Calculated properties

1. amorphous SiO2 film surface with an areal OH density of 4.1/nm², tetrakis(dimethylamido)hafnium adsorbed on a full inhibitor layer of dichlorodimethylsilane (bound by SiMe2Cl2 + H* → SiC2H6Cl* + HCl; 2.8 per nm²), 1.45 nm² surface unit cell: transition-state theory on r2SCAN+rVV10 (remark: not checked against measurements; one patch of a glass that a learned potential made; the slab has a lower form; with estimated vibrations) log10 of the molecular desorption rate constant in s⁻¹ at 150 °C 12.4
2. clean Ru(0001) surface, trichloro(cyclopentadienyl)hafnium adsorbed on a full inhibitor layer of butanethiol (bound by BuSH → C4H9S* + ½ H2; 5.7 per nm²), 1.57 nm² surface unit cell: transition-state theory on optB88-vdW//r2SCAN+rVV10 (remark: not checked against measurements; with estimated vibrations) log10 of the molecular desorption rate constant in s⁻¹ at 150 °C 11.4, log10 of the molecular desorption rate constant in s⁻¹ at 250 °C 12.7